DFT results

formula & system & method & remark & reaction energy for dissociation at 0 K [eV] \\
\hline
gas-phase dissociation Pt(vtms)(CO)2⁺ → Pt(CO)2⁺ + SiMe3(vinyl) & vtms: vinyltrimethylsilane & ωB97M-V//ωB97X-D3(BJ) & not checked against measurements; far from the other functionals & 2.02 \\
gas-phase dissociation CoCp(CO)(SMe2)⁺ → CoCp(SMe2) + CO⁺ & - & ωB97M-V//ωB97X-D3(BJ) & not checked against measurements; the double hybrid and the other functionals disagree & 9.43 \\